Simulation summary

Calculations on Cu2Sr3O4 in C2/m with r²SCAN yield a mean atomic volume of 16 A^3/atom.